DFT results

Crystal & Symmetry & Theory & Remark & Result \\
\hline
In$_{4}$B$_{3}$P$_{6}$Sb & R3m & r²SCAN & - & C44 39.43 GPa; Poisson's ratio from the Hill-averaged bulk and shear moduli 0.284; empirical Vickers hardness estimate 6.169 GPa; v$_{L}$ (polycrystal) 5.418 km s⁻¹; shear sound speed (polycrystalline) 2.975 km s⁻¹; Debye characteristic temperature from elastic data 360.5 K \\
Ni$_{4}$BPb & P4/mmm & PET-OMat-S (machine-learned potential) & - & C44 28.18 GPa; Poisson's ratio from the Hill-averaged bulk and shear moduli 0.364; v$_{L}$ (polycrystal) 4.480 km s⁻¹; shear sound speed (polycrystalline) 2.070 km s⁻¹; Debye characteristic temperature from elastic data 294.4 K \\
FeLiF$_{6}$ & R-3 & PET-OMat-S (machine-learned potential) & - & C44 2.24 GPa; Poisson's ratio from the Hill-averaged bulk and shear moduli 0.312; v$_{L}$ (polycrystal) 2.266 km s⁻¹; shear sound speed (polycrystalline) 1.184 km s⁻¹; Debye characteristic temperature from elastic data 159.7 K \\
Mg$_{2}$Pb$_{3}$Se$_{2}$Te$_{3}$ & R3m & PET-OMat-S (machine-learned potential) & - & C44 28.58 GPa; Poisson's ratio from the Hill-averaged bulk and shear moduli 0.283; v$_{L}$ (polycrystal) 3.291 km s⁻¹; shear sound speed (polycrystalline) 1.812 km s⁻¹; Debye characteristic temperature from elastic data 194.3 K \\
Bi$_{2}$Li$_{4}$Ba & R-3m & PET-OMat-S (machine-learned potential) & - & C44 15.30 GPa; Poisson's ratio from the Hill-averaged bulk and shear moduli 0.184; v$_{L}$ (polycrystal) 3.126 km s⁻¹; shear sound speed (polycrystalline) 1.944 km s⁻¹; Debye characteristic temperature from elastic data 214.2 K \\
Sr2TeI2 & R-3m & MACE-MPA-0+D3(BJ) (machine-learned potential) & - & C44 8.70 GPa; Poisson's ratio from the Hill-averaged bulk and shear moduli 0.299 \\
CsGeO$_{6}$Cl & P312 & r²SCAN & - & C44 13.81 GPa; Poisson's ratio from the Hill-averaged bulk and shear moduli 0.299; v$_{L}$ (polycrystal) 5.193 km s⁻¹; shear sound speed (polycrystalline) 2.781 km s⁻¹; Debye characteristic temperature from elastic data 376.9 K \\
SnRuSr$_{2}$O$_{6}$ & P4/mmm & SevenNet-l3i5 (machine-learned potential) & - & C44 63.90 GPa; Poisson's ratio from the Hill-averaged bulk and shear moduli 0.289; v$_{L}$ (polycrystal) 6.427 km s⁻¹; shear sound speed (polycrystalline) 3.502 km s⁻¹; Debye characteristic temperature from elastic data 490.4 K \\
Cu$_{3}$TaTi$_{3}$ & R3m & SevenNet-0 (machine-learned potential) & - & C44 22.99 GPa; Poisson's ratio from the Hill-averaged bulk and shear moduli 0.450; v$_{L}$ (polycrystal) 4.219 km s⁻¹; shear sound speed (polycrystalline) 1.270 km s⁻¹; Debye characteristic temperature from elastic data 173.0 K \\
Co2In3 & P-3m1 & PET-OMat-S (machine-learned potential) & - & C44 47.76 GPa; Poisson's ratio from the Hill-averaged bulk and shear moduli 0.291; v$_{L}$ (polycrystal) 4.322 km s⁻¹; shear sound speed (polycrystalline) 2.348 km s⁻¹; Debye characteristic temperature from elastic data 297.9 K \\
WV$_{2}$Ge$_{2}$ & P4/mbm & PET-OMat-S (machine-learned potential) & - & C44 95.44 GPa; Poisson's ratio from the Hill-averaged bulk and shear moduli 0.350; v$_{L}$ (polycrystal) 5.167 km s⁻¹; shear sound speed (polycrystalline) 2.482 km s⁻¹; Debye characteristic temperature from elastic data 340.2 K \\
Mg$_{2}$Pb$_{3}$S$_{4}$Se & R3m & MACE-MPA-0+D3(BJ) (machine-learned potential) & - & C44 43.49 GPa; Poisson's ratio from the Hill-averaged bulk and shear moduli 0.293; v$_{L}$ (polycrystal) 3.953 km s⁻¹; shear sound speed (polycrystalline) 2.137 km s⁻¹; Debye characteristic temperature from elastic data 250.0 K \\
Ca2HFBr2 & P-4m2 & PET-MAD-S 1.6 (machine-learned potential) & doubtful: it relaxed to a cell whose proportions differ from the given one's by over 8% & C44 19.88 GPa; Poisson's ratio from the Hill-averaged bulk and shear moduli 0.219; v$_{L}$ (polycrystal) 3.984 km s⁻¹; shear sound speed (polycrystalline) 2.390 km s⁻¹; Debye characteristic temperature from elastic data 289.4 K \\
AgCoY$_{2}$O$_{6}$ & R-3 & PET-OMat-S (machine-learned potential) & - & C44 15.80 GPa; Poisson's ratio from the Hill-averaged bulk and shear moduli 0.386; v$_{L}$ (polycrystal) 4.699 km s⁻¹; shear sound speed (polycrystalline) 2.022 km s⁻¹; Debye characteristic temperature from elastic data 296.1 K \\
CuV$_{3}$Sc$_{2}$ & R-3m & PET-OMat-S (machine-learned potential) & - & C44 43.27 GPa; Poisson's ratio from the Hill-averaged bulk and shear moduli 0.342; v$_{L}$ (polycrystal) 5.082 km s⁻¹; shear sound speed (polycrystalline) 2.493 km s⁻¹; Debye characteristic temperature from elastic data 328.6 K \\
ordered Mg$_{0.25}$Cd$_{0.25}$Hg$_{0.5}$Se & P4mm & PET-MAD-S 1.6 (machine-learned potential) & - & C44 23.46 GPa; Poisson's ratio from the Hill-averaged bulk and shear moduli 0.306; v$_{L}$ (polycrystal) 3.518 km s⁻¹; shear sound speed (polycrystalline) 1.859 km s⁻¹; Debye characteristic temperature from elastic data 217.1 K \\
W$_{3}$Se$_{4}$ & P6$_{3}$/m & GGA-PBEsol & - & C44 68.21 GPa; Poisson's ratio from the Hill-averaged bulk and shear moduli 0.254; v$_{L}$ (polycrystal) 3.653 km s⁻¹; shear sound speed (polycrystalline) 2.099 km s⁻¹; Debye characteristic temperature from elastic data 256.8 K \\
Al$_{3}$NiRhPt & P4mm & SevenNet-l3i5 (machine-learned potential) & - & C44 63.74 GPa; Poisson's ratio from the Hill-averaged bulk and shear moduli 0.423; v$_{L}$ (polycrystal) 4.991 km s⁻¹; shear sound speed (polycrystalline) 1.821 km s⁻¹; Debye characteristic temperature from elastic data 258.3 K \\
LiNbPtZn & F-43m & N12 & - & C44 124.5 GPa; Poisson's ratio from the Hill-averaged bulk and shear moduli 0.285; v$_{L}$ (polycrystal) 5.013 km s⁻¹; shear sound speed (polycrystalline) 2.747 km s⁻¹; Debye characteristic temperature from elastic data 375.4 K \\
Hf$_{5}$C$_{4}$Se & R-3m & SevenNet-0 (machine-learned potential) & - & C44 108.0 GPa; Poisson's ratio from the Hill-averaged bulk and shear moduli 0.277; v$_{L}$ (polycrystal) 5.392 km s⁻¹; shear sound speed (polycrystalline) 2.997 km s⁻¹; Debye characteristic temperature from elastic data 414.1 K \\
Li2CsICl2 & I-42m & PET-MAD-S 1.6 (machine-learned potential) & - & C44 7.74 GPa; Poisson's ratio from the Hill-averaged bulk and shear moduli 0.396; v$_{L}$ (polycrystal) 2.733 km s⁻¹; shear sound speed (polycrystalline) 1.136 km s⁻¹; Debye characteristic temperature from elastic data 124.1 K \\
Hg$_{3}$STe$_{2}$ & P3m1 & Stillinger-Weber (force field) & - & C44 14.79 GPa; Poisson's ratio from the Hill-averaged bulk and shear moduli 0.351; v$_{L}$ (polycrystal) 2.951 km s⁻¹; shear sound speed (polycrystalline) 1.413 km s⁻¹; Debye characteristic temperature from elastic data 151.4 K \\
Au$_{5}$Ca & P6/mmm & r²SCAN & - & C44 22.04 GPa; Poisson's ratio from the Hill-averaged bulk and shear moduli 0.370; v$_{L}$ (polycrystal) 3.347 km s⁻¹; shear sound speed (polycrystalline) 1.522 km s⁻¹; Debye characteristic temperature from elastic data 186.3 K \\
BeHg$_{5}$S$_{3}$Se$_{3}$ & P3m1 & PET-OMat-S (machine-learned potential) & - & C44 14.05 GPa; Poisson's ratio from the Hill-averaged bulk and shear moduli 0.366; v$_{L}$ (polycrystal) 3.078 km s⁻¹; shear sound speed (polycrystalline) 1.413 km s⁻¹; Debye characteristic temperature from elastic data 158.9 K \\